Calculated properties

3C-carborundum, gallium incorporated on the silicon sublattice (Ga_{Si})
functional: r2SCAN meta-GGA
remark: this charge state isn't settled
Ga–C nearest-neighbour bond length for charge 0: 1.94 Å
Ga off-site displacement, q = 0: 0.17 Å